Computed values

At the r²SCAN level, MnFeRu2Ga2 [P-3m1] shows a B0 of 177 GPa.